Computed values

CdHg<sub>2</sub>Se<sub>3</sub> (Cc) was studied in r2SCAN+rVV10, where its energy of formation equals -0.39 eV/atom.

Within DFT-r2SCAN, TlAs<sub>2</sub>O<sub>6</sub> (P-31m) is found to have an energy of formation of -1.24 eV/atom.

RhCaSr<sub>3</sub>O<sub>6</sub> (R-3c) was studied in DFT-r2SCAN, where its energy of formation equals -2.59 eV/atom.

manganese dihydrogen diphosphate (No. 15) was studied in r2SCAN+U, where its energy of formation equals -2.12 eV/atom.

Sc<sub>7</sub>P<sub>3</sub> (P6<sub>3</sub>mc) was studied in DFT-r2SCAN, where its energy of formation equals -1.06 eV/atom.

Pt<sub>3</sub>Y<sub>7</sub> (P6<sub>3</sub>mc) was studied in DFT-r2SCAN, where its energy of formation equals -0.89 eV/atom.

In the lab, ScF3 (Pm-3m) shows a formation enthalpy of -1629.2 kJ/mol (298 K). Within DFT-r2SCAN, ScF<sub>3</sub> (P6/mmm) is found to have an energy of formation of -4.25 eV/atom.

Mg<sub>4</sub>Te<sub>3</sub>S (Pmm2) was studied in r2SCAN+rVV10, where its energy of formation equals -1.15 eV/atom.